Computed values

* the reaction AlH3(N(CH3)3)* → AlH3* + N(CH3)3* on Al-terminated θ-CuAl2(001) precovered with 1.1 iPr-amd per nm², 1.83 nm² cell, iPr-amd: N,N'-diisopropylacetamidinate: r2SCAN+rVV10//rev-vdW-DF2 (remark: the same calculation in rev-vdW-DF2 missed its lab check on clean surfaces' barriers; the clean surface's cell may differ in width) ΔEa,app (covered − clean), with gas-phase reference states 0.19 eV
* near-interface interstitial H atom in the Si3N4-on-GaN(1-100) stack, 0.8 Å into the amorphous Si3N4 from interface 2, bonded to 1 N at charge +1, bonded to 1 Ga + 1 Si at charge -1: DFT-r2SCAN (remark: one site in one model; shallow levels aren't counted) stable charge state for EF from EV to EC in GaN 1 e
* amorphous indium gallium zinc oxide with an atomic ratio of In:Ga:Zn = 3:2:1, O atom (bonded to 3 In and 1 Zn at 2.02 to 2.38 Å), defect-free, quenched sample 7: LAK on r2SCAN geometries (remark: such values missed their lab check; a learned potential made the glass) ¹⁷O C_Q 3.52 MHz
* bixbyite In2O3, Na_In, on the In site with 6 O neighbours at a mean 2.18 Å, net spin 1 μB at charge -1 and 0 μB at charge -2: DD-r2SCAN (remark: one charge is never the lowest (negative U); the host also self-traps holes; such values missed their lab check) vertical optical emission energy, defect to valence band, charge -2 before capture 0.71 eV, vertical photoionization energy for hole emission from charge state -1 3.00 eV
* Ge4SeS3 (P-1), Ni on Ge's site, an ordered alloy, on the 2i site with 3 S neighbours at a mean 2.44 Å: DFT-HSE06 nearest-neighbour Ni–S distance, charge state 0 2.25 Å, displacement of Ni from the lattice site in charge state 0 0.46 Å, nearest-neighbour Ni–S distance, charge state -1 2.24 Å, displacement of Ni from the lattice site in charge state -1 0.85 Å
* beta-Si3N4, Hf_Si–Mg_Si complex, charge -1, spin 1/2, about Cs symmetry, nucleus: Mg with 4 N at 1.90 to 2.01 Å, part of the defect, 2.01 Å from the atom with the most spin: DFT-HSE06 atomic spin population (Voronoi partitioning) -0.002 electrons, s-projected spin magnetization within the atom's PAW sphere -0.001 electrons, p-orbital spin population in the atom's PAW sphere -0.002 electrons
* thermal ALD of Ni on Ni(111) from Ni(acac)2, then O2, doses: 10 Pa for 2 s then 100 Pa for 10 s, with 5 s purges, acac: acetylacetonate: a mean-field microkinetic model on r2SCAN+rVV10//rev-vdW-DF2 (worse than guessing on published processes) (remark: this model missed its lab check; the growth of metal is probably false, as such processes give oxides; the model has no sink for the precursor's carbon, so any that stays limits growth; no sign that the precursor is stable; saturation is unsure, as dense layers rebuild the surface) top of the ALD temperature window over a 50 to 400 °C sweep 400 °C
* CH3 adsorbed on Al/Rh-terminated RhAl(110) precovered with 3.0 CH2CHCH2 per nm², 1.01 nm² cell: r2SCAN+rVV10//rev-vdW-DF2 (remark: the same calculation in rev-vdW-DF2 missed its lab check on clean surfaces) energy of adsorption (negative = exothermic) -1.73 eV, ΔΔE_ads vs. clean surface (positive = weaker binding) 0.17 eV
* zinc-blende GaAs (F-43m, cubic), Ir_Ga, charge 0, spin 1, about Cs symmetry: DFT-HSE06 (remark: the ground state is unsure) total arsenic spin population 0.71 electrons, total gallium spin population 0.35 electrons, total iridium spin population 0.94 electrons
* amorphous Ga2O3, Ga atom (with a share of the trapped electrons; neighbours O at 1.83, 1.89 and 1.95 Å; nearest metal Ga at 2.52 Å; 1.42 Å from the defect) at an O vacancy (charge 0; the missing O was bonded to 3 Ga; nearest metals Ga at 1.4 Å, Ga at 1.8 Å, Ga at 2.2 Å, Ga at 2.8 Å and Ga at 3.0 Å): DFT-r2SCAN (remark: a learned potential made the glass) excess s-electron population in the atomic sphere over that of the same atom in the absence of the defect 0.10
* CH3CCH2 adsorbed on Al/Cu-terminated η2-CuAl(001) (axes b < c < a): rev-vdW-DF2 shortest C-Al distance (adsorbate C, surface Al) 2.05 Å, maximum C-H bond length within the adsorbate 1.11 Å, max. C-C bond length (adsorbate) 1.50 Å
* Ga replacing Al near the interface between an Al2O3 overlayer and Al0.25Ga0.75N(0001), 3.1 Å into the amorphous Al2O3 from interface 2, the N face, (000-1), of Al0.25Ga0.75N against Al2O3, at a site bonded to 4 O: DFT-HSE06 (remark: one site in one model; shallow levels aren't counted) stable charge state for EF from EV to EC in Al0.25Ga0.75N 0.00 e